Simulation summary

monoclinic O2Zr, vanadium atom occupying a zirconium lattice site, charge 0, spin 1/2, about C1 symmetry, nucleus: Zr with 7 O at 2.04 to 2.29 Å, 3.15 Å from the atom with the most spin / r²SCAN on HSE06 geometries / net spin on the atom (in its Voronoi cell) 0.003 electrons
diamond-cubic Ge (Fd-3m), P on Ge's site next to a vacancy of Ge, at the measured lattice, charge -2, spin 1/2, about Cs symmetry, nucleus: Ge with 4 Ge at 2.45 to 2.46 Å, 4.29 Å from the atom with the most spin, mean of 2 alike / HSE06 (remark: probably depends on the cell's size; sensitive to the k-mesh) / net spin on the atom (in its Voronoi cell) 0.020 electrons / net s spin on the atom (in its PAW sphere) 0.002 electrons / net p spin on the atom (in its PAW sphere) 0.011 electrons
4H-CSi, mercury atom occupying a silicon lattice site (HgSi), 4H polytype, charge -1, spin 1/2, on the hexagonal site of Si, about C1 symmetry, nucleus: Si with 4 C at 1.85 to 1.90 Å, 5.01 Å from the atom with the most spin / r²SCAN on HSE06 geometries / net spin on the atom (in its Voronoi cell) 0.012 electrons
m-HfO2, calcium–niobium defect pair (CaHf–NbHf), charge -2, spin 1/2, about C1 symmetry, nucleus: Hf with 7 O at 2.06 to 2.26 Å, 3.44 Å from the atom with the most spin / HSE06 / net spin on the atom (in its Voronoi cell) 0.004 electrons / net d spin on the atom (in its PAW sphere) 0.003 electrons
cubic O3Y2, fluorine–zirconium defect pair (FO–ZrY), charge +1, spin 1/2, on the Y site with 6 O at a mean 2.28 Å, about C1 symmetry, nucleus: O with 1 Zr at 2.25 Å and 3 Y at 2.29 to 2.34 Å, 2.25 Å from the atom with the most spin / r²SCAN on HSE06 geometries / net spin on the atom (in its Voronoi cell) 0.017 electrons
rutile TiO2 (P42/mnm), Re on Ti's site, charge 0, spin 3/2, about D2h symmetry, nucleus: Ti with 6 O at 1.93 to 1.99 Å, 3.57 Å from the atom with the most spin, mean of 4 alike / HSE06 / net spin on the atom (in its Voronoi cell) 0.028 electrons / net s spin on the atom (in its PAW sphere) 0.001 electrons / net p spin on the atom (in its PAW sphere) 0.001 electrons / net d spin on the atom (in its PAW sphere) 0.027 electrons
ordered Hf0.5Zr0.5O2 (Pc), scandium–yttrium defect pair (ScHf–YZr), polar orthorhombic phase, Hf and Zr in alternate (001) planes, charge -1, spin 1/2, about C1 symmetry, nucleus: Y with 8 O at 2.15 to 3.07 Å, part of the defect, 2.37 Å from the atom with the most spin / PBEsol on HSE06 geometries (remark: this charge is never the stable one) / net spin on the atom (in its Voronoi cell) -0.002 electrons
A-La2O3, nitrogen–hydrogen defect pair (N_O–H_i), charge -1, spin 1/2, on the O site with 6 La at a mean 2.73 Å, about C3v symmetry, nucleus: La with 7 O at 2.36 to 2.82 Å, 4.23 Å from the atom with the most spin, mean of 3 alike / DD-PBE0 on HSE06 geometries (remark: this charge is never the stable one) / net spin on the atom (in its Voronoi cell) 0.044 electrons
O4SiZr (I41/amd), hydrogen at an interstitial site (H_i), charge 0, spin 1/2, about C1 symmetry, nucleus: O with 1 Si at 1.61 Å and 2 Zr at 2.16 to 2.19 Å, 2.16 Å from the atom with the most spin / r²SCAN on HSE06 geometries (remark: this charge is never the stable one) / net spin on the atom (in its Voronoi cell) 0.037 electrons
zincblende Si0.5Ge0.5, tin–vacancy defect pair (SnGe–VSi), an ordered alloy, charge 0, spin 1, about C3v symmetry, nucleus: Si with 4 Ge at 2.40 Å, 5.99 Å from the atom with the most spin, mean of 6 alike / HSE06 (remark: the ground state is unsure; probably depends on the cell's size) / net spin on the atom (in its Voronoi cell) 0.010 electrons / net p spin on the atom (in its PAW sphere) 0.005 electrons
h-BN (P63/mmc), N on B's site next to interstitial H, at the measured lattice, charge 0, spin 1/2, about Cs symmetry, nucleus: N with 1 H at 1.00 Å and 2 B at 1.42 Å, 2.41 Å from the atom with the most spin / r²SCAN on HSE06 geometries / net spin on the atom (in its Voronoi cell) 0.024 electrons
corundum (Al2O3), tantalum at an interstitial site (Ta_i), charge -1, spin 1, about C1 symmetry, nucleus: Ta with 5 O at 2.14 to 2.23 Å and 2 Al at 2.34 Å, part of the defect and with the most spin / HSE06 (remark: this charge is never the stable one; the ground state is unsure) / net spin on the atom (in its Voronoi cell) 1.227 electrons / net s spin on the atom (in its PAW sphere) 0.198 electrons / net p spin on the atom (in its PAW sphere) 0.004 electrons / net d spin on the atom (in its PAW sphere) 1.141 electrons / net f spin on the atom (in its PAW sphere) 0.001 electrons
zinc-blende GaAs (F-43m), Si on As's site next to a vacancy of As, charge +1, spin 1/2, about Cs symmetry, nucleus: Ga with 4 As at 2.45 to 2.48 Å, 4.03 Å from the atom with the most spin / HSE06 (remark: this charge is never the stable one) / net spin on the atom (in its Voronoi cell) 0.017 electrons / net s spin on the atom (in its PAW sphere) 0.004 electrons / net p spin on the atom (in its PAW sphere) 0.009 electrons / net d spin on the atom (in its PAW sphere) 0.002 electrons
β-Ga2O3 (C2/m), Si on Ga's site next to Zn on Ga's site, charge +1, spin 1/2, on the Ga site with 4 O at a mean 1.84 Å and the Ga site with 4 O at a mean 1.84 Å, about C1 symmetry, nucleus: Si with 4 O at 1.63 to 1.66 Å, part of the defect, 4.72 Å from the atom with the most spin / r²SCAN on HSE06 geometries / net spin on the atom (in its Voronoi cell) 0.000 electrons
diamond (C), nitrogen–tin defect pair (NC–SnC), charge 0, spin 1/2, about Cs symmetry, nucleus: Sn with 1 N at 1.85 Å and 3 C at 1.88 to 1.92 Å, part of the defect, 2.61 Å from the atom with the most spin / DD-PBE0 on HSE06 geometries / net spin on the atom (in its Voronoi cell) 0.006 electrons
MgO (Fm-3m), Al on Mg's site next to a vacancy of Mg, charge +1, spin 1, about C2v symmetry, nucleus: Mg with 6 O at 2.05 to 2.14 Å, 2.14 Å from the atom with the most spin, mean of 4 alike / HSE06 / net spin on the atom (in its Voronoi cell) -0.005 electrons / net s spin on the atom (in its PAW sphere) -0.001 electrons / net p spin on the atom (in its PAW sphere) -0.001 electrons / net d spin on the atom (in its PAW sphere) -0.001 electrons
diamond cubic Si, gold–chromium defect pair (Au_Si–Cr_i), charge -1, spin 2, about Cs symmetry, nucleus: Si with 3 Si at 2.34 to 2.36 Å, 1 Au at 2.48 Å and 1 Cr at 2.68 Å, 2.68 Å from the atom with the most spin, mean of 2 alike / PBEsol on HSE06 geometries (remark: not a gapped ground state in this method; sensitive to the k-mesh) / net spin on the atom (in its Voronoi cell) -0.018 electrons
zircon-type HfO4Si, boron–nitrogen defect pair (BSi–NO), charge +3, spin 1/2, about C1 symmetry, nucleus: Hf with 8 O at 2.00 to 2.43 Å, 3.32 Å from the atom with the most spin / HSE06 / net spin on the atom (in its Voronoi cell) 0.014 electrons / net s spin on the atom (in its PAW sphere) 0.001 electrons / net p spin on the atom (in its PAW sphere) 0.002 electrons / net d spin on the atom (in its PAW sphere) 0.010 electrons
wurtzite GaN, calcium–iron defect pair (CaGa–FeGa), charge 0, spin 2, about Cs symmetry, nucleus: Ga with 4 N at 1.92 to 1.96 Å, 3.25 Å from the atom with the most spin, mean of 2 alike / PBEsol on HSE06 geometries / net spin on the atom (in its Voronoi cell) 0.022 electrons
zincblende InP, carbon–carbon defect pair (CP–CP), charge +1, spin 1/2, about Cs symmetry, nucleus: P with 4 In at 2.54 to 2.60 Å, 2.56 Å from the atom with the most spin, mean of 2 alike / HSE06 (remark: this charge is never the stable one) / net spin on the atom (in its Voronoi cell) 0.047 electrons / net s spin on the atom (in its PAW sphere) 0.004 electrons / net p spin on the atom (in its PAW sphere) 0.023 electrons / net d spin on the atom (in its PAW sphere) 0.001 electrons
rutile SnO2 (P42/mnm), N on O's site next to N on O's site, charge 0, spin 1, about C2h symmetry, nucleus: Sn with 6 O at 2.06 to 2.07 Å, 3.79 Å from the atom with the most spin, mean of 4 alike / r²SCAN on HSE06 geometries / net spin on the atom (in its Voronoi cell) 0.000 electrons
sinoite (N2OSi2), carbon–oxygen defect pair (CN–ON), charge +1, spin 1/2, about C1 symmetry, nucleus: Si with 1 O at 1.61 Å, 2 N at 1.72 to 1.73 Å and 1 C at 1.81 Å, 1.81 Å from the atom with the most spin / DD-PBE0 on HSE06 geometries / net spin on the atom (in its Voronoi cell) 0.012 electrons
low quartz (O2Si), carbon–potassium defect pair (C_O–K_i), charge 0, spin 1/2, about C1 symmetry, nucleus: K with 8 O at 2.48 to 3.01 Å, part of the defect, 4.96 Å from the atom with the most spin / r²SCAN on HSE06 geometries / net spin on the atom (in its Voronoi cell) 0.000 electrons
wurtzite AlN, boron–oxygen defect pair (BAl–ON), charge 0, spin 1/2, about Cs symmetry, nucleus: Al with 4 N at 1.87 to 1.92 Å, 3.09 Å from the atom with the most spin, mean of 2 alike / HSE06 / net spin on the atom (in its Voronoi cell) 0.012 electrons / net s spin on the atom (in its PAW sphere) 0.002 electrons / net p spin on the atom (in its PAW sphere) 0.002 electrons / net d spin on the atom (in its PAW sphere) 0.002 electrons